At the r2SCAN+rVV10 level, the (110) face of K2Sn2S5 (C2/c, no. 15) shows an E_surf of 0.29 J/m2.

At the r²SCAN level, Al4CO4 (Cmc21, no. 36) shows an optical permittivity ε_opt of 3.14, a min. optical phonon freq. (Γ point) of 159 1/cm and a frequency of the highest optical mode at the Γ point (LO–TO splitting included) of 954 1/cm.

At the HSE level, xenotime YPO4 (I41/amd) shows a calculated Eg of 7.83 eV. Experiment gives it a band gap of 8.1 eV.

At the r2SCAN+rVV10 level, Rb3Ag3Bi2 (R-3m, no. 166) shows an E_f of -0.30 eV/atom.